Zr2PtGe2 (space group P4/mbm), (100) surface, 13.1 Å film
functional: r²SCAN+SOC
electronic density of states near the Fermi level (within about 0.2 eV): 0.475 states/eV per atom

MgScPt (space group Pnma), neutral Sc antisite on the Mg site, cell size N$_{atoms}$ = 24
functional: r2SCAN
mean outward displacement of first-shell atoms from the defect site: 0.029 angstrom
maximum displacement of a host atom from its unrelaxed position: 0.113 angstrom

Na$_{2}$Pb$_{25}$Se$_{27}$ (space group Immm), closely spaced impurity pair
functional: r2SCAN
remark: doubtful
pairwise interaction energy ΔE$_{int}$ (positive = repulsive): 0.486 eV

Ta3CrAl2C2 (space group P3m1), neutral Al-on-Ta antisite (site 3 of 3), 32-atom cell, from the pure elements
functional: SevenNet-0 (machine-learned potential)
defect formation energy: 1.48 eV

La$_{2}$HfO$_{5}$ (space group Cmcm), neutral interstitial H, cell size N$_{atoms}$ = 48
functional: r²SCAN+D3(BJ)
total spin moment per cell: 1 μ_B
maximum local spin moment: 0.043 μ_B

Ta4Mo (space group I4/mmm), (101) surface, 9.5 Å film
functional: HSE06
work function Φ: 3.65 eV

YAgS$_{2}$ (space group C2), (1 0 0) slab, 16.6 Å slab
functional: TASK
electron affinity (EA): 3.77 eV

Li4BaSrO4 (space group C2/m)
functional: WC
remark: doubtful: it includes the strain energy of another functional's geometry
energy relative to the composition-weighted average of Li$_{2}$SrO$_{2}$ and Li$_{2}$BaO$_{2}$ in their P-3m1 forms: 12.37 meV atom⁻¹

Pd$_{2}$Au$_{2}$Ag$_{3}$ (space group C2/m)
functional: PET-OMAD-S (machine-learned potential)
remark: without LO-TO splitting
maximum zone-center phonon frequency (no LO-TO splitting): 179 1/cm

GaBNP, Zn incorporated on the Ga sublattice in a sheet, 1-in-8 replacement
functional: HSE06
remark: doubtful
work function Φ: 5.56 eV

NiSn (space group P6$_{3}$/mmc), (10-10) slab, 13.6 Å slab
functional: LDA
computed band gap E$_{g}$: 0.00 eV

HfPtAl (space group P-62c), neutral Hf-site vacancy, 36-atom supercell, elemental reference states
functional: PBEsol
defect formation energy: 3.37 eV

Sc$_{3}$Ni$_{4}$Ge$_{2}$Si$_{2}$ (space group Immm), neutral Ge antisite on the Si site, 33-atom supercell, elemental reference states
functional: LDA
remark: doubtful: it includes the strain energy of another functional's geometry
defect formation energy: 0.49 eV

Ca$_{3}$Cu$_{4}$Si$_{2}$ (space group C2/m), (0 1 0) slab, 4.0 Å slab
functional: HSE06
remark: doubtful: it includes the strain energy of another functional's geometry
surface energy γ: 0.96 J/m2

YScIrZn (space group F-43m), (110) surface, 4.7 Å film
functional: HSE06
electronic density of states near the Fermi level (within about 0.2 eV): 0.802 states/eV per atom

YPtAg2 (space group I4/mmm), In substituting for Ag, 1 in 18
functional: r2SCAN
substitution energy: 0.01 eV